Simulation summary

monoclinic P2PdSr2 in C2/m was studied in r2SCAN meta-GGA, where its absorption of a small sphere in water (400 to 700 nm) equals 14 μm²/μm³ and its absorption of a small sphere in water (700 to 1350 nm) equals 9.0 μm²/μm³.

D022-MgAl3 in I4/mmm was studied in r2SCAN meta-GGA, where its absorption of a small sphere in water (400 to 700 nm) equals 3.6 μm²/μm³ and its absorption of a small sphere in water (700 to 1350 nm) equals 1.5 μm²/μm³.

monoclinic FeKO8Tc2 in C2/m was studied in r2SCAN+U, where its absorption of a small sphere in water (400 to 700 nm) equals 1.8 μm²/μm³ and its absorption of a small sphere in water (700 to 1350 nm) equals 6.6 μm²/μm³.

IrPtBi4 in P2/m was studied in r2SCAN+rVV10, where its absorption of a small sphere in water (400 to 700 nm) equals 14 μm²/μm³ and its absorption of a small sphere in water (700 to 1350 nm) equals 4.6 μm²/μm³.

Within r2SCAN meta-GGA, monoclinic Ag4Au2In in C2/m is found to have an absorption of a small sphere in water (400 to 700 nm) of 28 μm²/μm³ and an absorption of a small sphere in water (700 to 1350 nm) of 3.2 μm²/μm³.

tetragonal As4Cu2GeSn in I-4 was studied in r2SCAN meta-GGA, where its absorption of a small sphere in water (400 to 700 nm) equals 15 μm²/μm³ and its absorption of a small sphere in water (700 to 1350 nm) equals 12 μm²/μm³.

tetragonal Al4GePt3Sr2 in P-4m2 was studied in r2SCAN meta-GGA, where its absorption of a small sphere in water (400 to 700 nm) equals 26 μm²/μm³ and its absorption of a small sphere in water (700 to 1350 nm) equals 4.4 μm²/μm³.

orthorhombic Ca3Pd in Cmcm was studied in r2SCAN meta-GGA, where its absorption of a small sphere in water (400 to 700 nm) equals 54 μm²/μm³ and its absorption of a small sphere in water (700 to 1350 nm) equals 5.3 μm²/μm³.